Simulation summary

InGaTe2 (I4/mcm), (101) surface, 5.2 Å film
functional: HISS
calculated band gap: 0.87 eV

tetragonal K2CdSiTe4 (1 0 0) surface (I-42m, tetragonal), 12.7 Å film
functional: DFT-HSE06
calculated band gap: 2.16 eV

monoclinic CrClBr2 (C2/m, monoclinic), 2D form, 2 layers
functional: LAK
calculated band gap: 2.35 eV

SrIrNiZn (R3m), (11-20) surface, 8.4 Å film
functional: HSEsol
calculated band gap: 0.00 eV

monoclinic NbTiS2Se2 (C2/m, monoclinic)
functional: rMS-RPBEl
calculated band gap: 0.00 eV

Rh2O3(II)-type Fe2O3 (1 0 0) surface, 3.4 Å film
functional: DFT-PBEsol
calculated band gap: 0.00 eV
observed: Fe2O3 (α): band gap 2.2 eV (n-type)

tetragonal MgMnPd6 (1 0 0) surface (I4mm, tetragonal), 9.7 Å film
functional: DFT-PBEsol
calculated band gap: 0.00 eV

K2Pd3Se4 (Fmmm), (110) surface, 5.5 Å film
functional: HISS
calculated band gap: 0.44 eV